DFT results

Within PET-MAD-S 1.6 (machine-learned potential), Be1 Hg2 Mg1 Te4 (P3m1, trigonal) is found to have a lowest optical phonon frequency at Γ (imaginary shown as negative) of 20.86 cm^-1.